Simulation summary

r²SCAN gives Pt2AlO6 (P42/mnm) (remark: the magnetic order is undecided) a total magnetic moment per atom of 0.08 μB/atom.